Computed values

HfO2(-111) (monoclinic, clean surface), surface Hf atom (bonded to 5 O, and to F of the adsorbate; 1.4 Å below the adsorbate-free surface's top heavy atom) beside reacted XeF2 (split into Xe (on Hf) and 2 × F (on Hf)), areal coverage of 0.76 per square nanometer | HSE06 ΔSCF on r²SCAN+rVV10 geometries (remark: its lab check passed, but had no case like this; its calibration, in a metal, may not carry over; other products may be lower; less sure for a transition metal in a compound) | core-level Hf 4f7/2 binding energy (from the vacuum level of the adsorbate-free surface, calibrated to one measured line) 21.65 eV